DFT results

Formula & Case & Method & Remark & Result \\
\hline
loss of one H atom from adsorbed N$_{2}$H$_{4}$ to the Mo(110) surface, leaving NH$_{2}$NH* and H*, at an oxygen precoverage of 10.7 atoms per nm² & cell cross-section 1.12 nm^2 & harmonic transition-state theory on r²SCAN+rVV10//rev-vdW-DF2 & the same calculation in rev-vdW-DF2 missed its lab check on clean surfaces' barriers; the layer rearranges into a lower form than its reference; the layer has a lower arrangement that the search missed; the barrier may be too high, as the path starts above the reactants' lowest state & log10 k$_{b}$ (s⁻¹ per site, unit coverages) at 300 °C -3.5 \\
the reaction CH3CH* → CH3C* + H* on Si-terminated PtSi(011) (axes b < a < c) & - & harmonic transition-state theory on rev-vdW-DF2 & this method missed its lab check on barriers; the surface itself rearranges & log10 k$_{b}$ (s⁻¹ per site, unit coverages) at 300 °C 2.7 \\
(CH$_{3}$)$_{3}$CN(a) → CH$_{3}$C(CH$_{2}$)(CH$_{3}$)N(a) + H(a) on Si-terminated t-MoSi$_{2}$(112) predosed to a coverage of 7.3 N atoms/nm² & cell cross-section 1.24 nm^2 & harmonic transition-state theory on rev-vdW-DF2 & this method missed its lab check on clean surfaces' barriers; the surface itself rearranges; the layer rearranges into a higher form than its reference, and a lower one may exist; the layer has a lower arrangement that the search missed; may include a further rebuilding of the surface; may be too fast, as any rise to the separated fragments isn't counted & log10 k$_{b}$ (s⁻¹ per site, unit coverages) at 300 °C -7.2 \\
the reaction Ru(PhEt)(chd)* → Ru(chd)* + PhEt* on Ru(10-15) & PhEt: ethylbenzene, chd: 1,3-cyclohexadiene & harmonic transition-state theory on rev-vdW-DF2 & this method missed its lab check on barriers; the barrier may be too low, as DFT didn't follow the whole path & log10 k$_{b}$ (s⁻¹ per site, unit coverages) at 300 °C 5.9; reactive sticking coefficient at 300 °C (log10) 0.0 \\
TiI$_{2}$* + H* → TiI* + HI* on γ-TiAl(110) (Al termination) & - & harmonic transition-state theory on RPBE//rev-vdW-DF2 & only an estimate, as no saddle converged & log10 k$_{b}$ (s⁻¹ per site, unit coverages) at 300 °C 13.0 \\
loss of one H atom from adsorbed CH$_{3}$CNCH$_{2}$ to the Ni/Si-terminated NiSi(111) surface, leaving CH$_{2}$CNCH$_{2}$* and H* & - & harmonic transition-state theory on RPBE//rev-vdW-DF2 & the surface itself rearranges & log10 k$_{b}$ (s⁻¹ per site, unit coverages) at 300 °C 2.4 \\
elementary step SiH$_{2}$I$_{2}$* → SiHI$_{2}$* + H* on the Si-terminated (210) surface of HfSi (cell with b < c < a) & - & harmonic transition-state theory on r²SCAN+rVV10//rev-vdW-DF2 & the same calculation in rev-vdW-DF2 missed its lab check on barriers; an adsorbate has partly split; it probably has a faster way to split & log10 k$_{b}$ (s⁻¹ per site, unit coverages) at 300 °C 8.0 \\
SiHOCH$_{3}$(ads) → SiOCH$_{3}$(ads) + H(ads) on Si-terminated TaSi$_{2}$(10$\bar{1}$2) & - & harmonic transition-state theory on optB88-vdW//rev-vdW-DF2 & the same calculation in rev-vdW-DF2 missed its lab check on barriers & log10 k$_{b}$ (s⁻¹ per site, unit coverages) at 300 °C 11.0 \\
surface reaction AlH$_{3}$Br* + TiBr$_{3}$* ⟶ TiHBr$_{3}$* + AlH$_{2}$Br* on the Al-terminated Al$_{3}$Ti(110) slab & - & harmonic transition-state theory on rev-vdW-DF2 & this method missed its lab check on barriers; no saddle was found on the path & log10 k$_{b}$ (s⁻¹ per site, unit coverages) at 300 °C 8.1 \\
the reaction SiH3OC(CH3)(CHC(CH3)(O))* → SiH2OC(CH3)(CHC(CH3)(O))* + H* on Co/Si-terminated CoSi2(110) & - & harmonic transition-state theory on r²SCAN+rVV10//rev-vdW-DF2 & the same calculation in rev-vdW-DF2 missed its lab check on barriers; it probably has a faster way to split & log10 k$_{b}$ (s⁻¹ per site, unit coverages) at 300 °C -0.9; reactive sticking coefficient at 300 °C (log10) 0.0 \\
the reaction SiH2Br2* → SiHBr2* + H* on Si-terminated tetragonal WSi2(112) & - & harmonic transition-state theory on RPBE//rev-vdW-DF2 & - & log10 k$_{b}$ (s⁻¹ per site, unit coverages) at 300 °C -3.9; reactive sticking coefficient at 300 °C (log10) -11.7 \\
the reaction Al(EtCp)(CH3)2* → Al(CH3)2* + (EtCp)* on Al/Ni-terminated NiAl(110) & - & harmonic transition-state theory on optB88-vdW//rev-vdW-DF2 & the same calculation in rev-vdW-DF2 missed its lab check on barriers; no saddle was found on the path & log10 k$_{b}$ (s⁻¹ per site, unit coverages) at 300 °C 8.8; reactive sticking coefficient at 300 °C (log10) 0.0 \\
the reaction Si2H6* + F* → SiH3SiH2* + HF* on Si-terminated Mo5Si3(110) & - & harmonic transition-state theory on r²SCAN+rVV10//rev-vdW-DF2 & the same calculation in rev-vdW-DF2 missed its lab check on barriers; an earlier saddle may be higher; a reactant or product has no intact minimum & log10 k$_{b}$ (s⁻¹ per site, unit coverages) at 300 °C 6.8 \\
reaction Ni(tmeda)* + O* → Ni(CH3N(CH3)CH2CHN(CH3)CH3)* + OH* on Ni(111) & tmeda: tetramethylethylenediamine & harmonic transition-state theory on rev-vdW-DF2 & this method missed its lab check on barriers & log10 k$_{b}$ (s⁻¹ per site, unit coverages) at 300 °C 3.6 \\
dissociation of adsorbed COH into adsorbed OH and adsorbed atomic carbon on the Si-terminated (111) surface of C54 TiSi$_{2}$ & - & harmonic transition-state theory on RPBE//rev-vdW-DF2 & the surface itself rearranges & log10 k$_{b}$ (s⁻¹ per site, unit coverages) at 300 °C -2.2 \\
step RhCl3(ad) + Al(ad) → RhCl2(ad) + AlCl(ad) on the Al/Rh termination of RhAl(110) & - & harmonic transition-state theory on RPBE//rev-vdW-DF2 & no saddle was found on the path & log10 k$_{b}$ (s⁻¹ per site, unit coverages) at 300 °C -5.8 \\
CH$_{2}$OH(ads) → CHOH(ads) + H(ads) on Si-terminated NbSi$_{2}$(10$\bar{1}$2) & - & harmonic transition-state theory on rev-vdW-DF2 & this method missed its lab check on barriers; the surface itself rearranges & log10 k$_{b}$ (s⁻¹ per site, unit coverages) at 300 °C 6.8 \\
reaction Cu(acac)2* → Cu(CH3C(O)CHC(CH2)O)(acac)* + H* on Al-terminated θ-CuAl2(001) & acac: acetylacetonate & harmonic transition-state theory on rev-vdW-DF2 & this method missed its lab check on barriers; the surface itself rearranges; a bond is so stretched that an adsorbate may be little more than its pieces; it probably has a faster way to split & log10 k$_{b}$ (s⁻¹ per site, unit coverages) at 300 °C 0.7 \\
the reaction AlH3Cl* + ScCl2* → AlH2Cl* + ScHCl2* on Al/Sc-terminated Al3Sc(111) & - & harmonic transition-state theory on r²SCAN+rVV10//rev-vdW-DF2 & the same calculation in rev-vdW-DF2 missed its lab check on barriers; the barrier may be too low, as DFT didn't follow the whole path & log10 k$_{b}$ (s⁻¹ per site, unit coverages) at 300 °C 9.6 \\
RhCl(PF$_{3}$)(a) → RhCl(a) + PF$_{3}$(a) on nitrogen-precovered rhodium (111) at 6.0 N nm⁻² & cell cross-section 1.01 nm^2 & harmonic transition-state theory on RPBE//rev-vdW-DF2 & the layer rearranges into a lower form than its reference; the layer has a lower arrangement that the search missed & log10 k$_{b}$ (s⁻¹ per site, unit coverages) at 300 °C 1.2 \\
AlH(CH3)2* + RuCl4* -> AlH(CH3)2Cl* + RuCl3* on Al-terminated RuAl (100) & - & harmonic transition-state theory on rev-vdW-DF2 & this method missed its lab check on barriers; a bond is so stretched that an adsorbate may be little more than its pieces & log10 k$_{b}$ (s⁻¹ per site, unit coverages) at 300 °C 4.8 \\
SiCl$_{2}$I$_{2}$* dissociation to SiClI$_{2}$* + Cl* on Ni-terminated δ-Ni$_{2}$Si(100) (cell axes ordered b < a < c) & - & harmonic transition-state theory on optB88-vdW//rev-vdW-DF2 & the same calculation in rev-vdW-DF2 missed its lab check on barriers; a bond is so stretched that an adsorbate may be little more than its pieces; the saddle is mainly another motion than the bond's breaking & log10 k$_{b}$ (s⁻¹ per site, unit coverages) at 300 °C -2.7 \\
cyclo[CH$_{2}$CH$_{2}$CH$_{2}$CH$_{2}$CH$_{2}$]* → cyclo[CH$_{2}$CH$_{2}$CH$_{2}$CH$_{2}$CH]* + H* on Ir(211) & - & harmonic transition-state theory on RPBE//rev-vdW-DF2 & - & log10 k$_{b}$ (s⁻¹ per site, unit coverages) at 300 °C 3.7; reactive sticking coefficient at 300 °C (log10) -10.3 \\
the reaction chain-C6* → 2 CCC* on Al/Co-terminated CoAl(110) & chain-C6: a chain of bare carbon atoms & harmonic transition-state theory on RPBE//rev-vdW-DF2 & the program warned about an electronic state & log10 k$_{b}$ (s⁻¹ per site, unit coverages) at 300 °C -0.6 \\